Simulation summary

Calculations on ordered Sn0.875Ge0.125 [#215] with TPSS yield a total DOS at the Fermi energy of 0.085 states/eV per atom.
Calculations on rock-salt TaC [Fm-3m] (-0.75% uniaxial strain along [111]) with DFT (PBEsol) yield a total DOS at the Fermi energy of 0.319 states/eV per atom, a ⟨vF⟩ of 9.628 10⁵ m/s, a ΔE vs. the undeformed cell of 0.804 meV atom⁻¹ and a uniaxial stress σ (positive in tension) of -3.215 GPa.
With DFT (PBEsol), we obtain for Cs2AuSbBr6 [#123] (remark: doubtful) a total DOS at the Fermi energy of 0.154 states/eV per atom.
With DFT (PBE), we obtain for Pd3Cd3Sb2 [#6] a total DOS at the Fermi energy of 0.394 states/eV per atom.
Experimentally, Fe (Im-3m) has an ordered moment of 2.2 μB (bcc, for Fe, 0 K, neutron diffraction). With DFT (PBEsol), we obtain for bcc Fe [Im-3m] a total DOS at the Fermi energy of 0.944 states/eV per atom, a ⟨vF⟩ of 4.185 10⁵ m/s, a DOS spin polarization near EF of 46.93 % and a largest local spin magnetic moment μ_spin of 2.102 μB.
Calculations on InMo [#221] with vdW-DF-cx yield a total DOS at the Fermi energy of 0.892 states/eV per atom and a ⟨vF⟩ of 5.153 10⁵ m/s.
Experimentally, Bi (R-3m) at ambient pressure has a shear modulus of 12 GPa. Experimentally, Bi (rhombohedral, R-3m) at ambient pressure has a Young's modulus of 32 GPa. Calculations on simple cubic Bi (under an applied pressure of 0.5 GPa) with RPBE yield a total DOS at the Fermi energy of 0.577 states/eV per atom, a ⟨vF⟩ of 16.57 10⁵ m/s, a G_Hill of 17.52 GPa, an aggregate Young's modulus Y (VRH) of 46.56 GPa, a stiffness matrix element C11 of 119.0 GPa and a stiffness matrix element C12 of 8.53 GPa.
Calculations on NiAg [#187] with DFT (PBEsol) yield a total DOS at the Fermi energy of 0.897 states/eV per atom and a ⟨vF⟩ of 3.277 10⁵ m/s.